First-principles data

When Ta2WPt (No. 40) is calculated with r²SCAN, the mean distance from Ta to its 14 nearest neighbours is 2.976 Å.
We ran r²SCAN on TaWMo4RuIr (No. 25) and found that its mean distance from Ta to its 14 nearest neighbours is 2.903 Å.
We ran r²SCAN on Ta5VCrGa (Pmm2) (remark: doubtful) and found that its mean distance from Ta to its 14 nearest neighbours is 2.962 Å.